DFT results

PBE+D3(BJ) gives a sheet of In3Se2S in Cm (2 layers) a mean nearest-neighbour (NN) spacing of 2.594 angstrom, a vertical distance between the top and bottom atoms of 13.73 angstrom and a mean interlayer distance of 8.273 angstrom.

SevenNet-l3i5 (machine-learned potential) predicts that a neutral As vacancy (site 4 of 4) in Ga3AlAs4 in P3m1 (32-atom cell, from the pure elements) has a formation energy E_f of 2.55 eV.

SevenNet-0 (machine-learned potential) predicts that monoclinic AgCu4Al5 in Cm has a bulk modulus K of 103 GPa.

WC predicts that a neutral V_Cd center (3-fold site) in rhombohedral RbCd4As3 in R-3m (simulation box of 32 atoms) has a N(E) within ~0.4 eV of EF of 0.231 states/eV per atom.

PBE gives a Sc_Y center in hexagonal Y2O3 in P-3m1 (1-in-18 replacement) a substitution energy E_sub of 0.33 eV.

PBEsol predicts that tetragonal ScAuGe in P4/nmm (remark: doubtful) has a N(E) within ~0.2 eV of EF of 0.382 states/eV per atom.

PBEsol predicts that Zn3Pb in Pm-3m has a N(E) within ~0.4 eV of EF of 0.398 states/eV per atom, a shear modulus (VRH average) of 6.08 GPa, a Young's modulus (Voigt–Reuss–Hill average) of 17.62 GPa, a highest Gamma-point phonon wavenumber of the calculated cell of 132.2 cm^-1, a Hill-averaged Poisson ratio of 0.450 and a speed of sound (longitudinal, polycrystalline) of 2.729 km/s.

PBEsol gives Te substituting for Se (next to 4 Mg and 2 Zn) in MgZnSe2 in P4/mmm (1 in 16) a N(E) within ~0.4 eV of EF of 0.126 states/eV per atom.

r2SCAN gives a zinc-blende AlP(110) slab in F-43m (slab thickness = 9.7 Å) an EA of 4.69 eV.

PBEsol predicts that orthorhombic AuCu2Al in Pmmm has a polycrystalline shear wave velocity of 1.924 km/s and a θD from the mean sound velocity of 270.2 K.

PBEsol predicts that TaW2Mo in Cmm2 has an a-axis lattice constant of 3.171 angstrom, a b-axis lattice constant of 4.514 angstrom, a unit cell dimension c of 8.956 angstrom, a crystallographic density Dx of 16.70 g/cm^3, a mean nearest-neighbour (NN) spacing of 2.718 angstrom and a minimum interatomic distance of 2.700 angstrom.

PBE predicts that trigonal CdAl2HfO6 in P-3m1 (remark: doubtful) has a hole effective mass mh* harmonically averaged over directions of 2.151 m_0.